DFT results

RS-DDH run on portlandite CaH2O2 finished: theoretical maximum gap around the Fermi energy = 8.052 eV, theoretical highest occupied to lowest unoccupied eigenvalue gap = 8.052 eV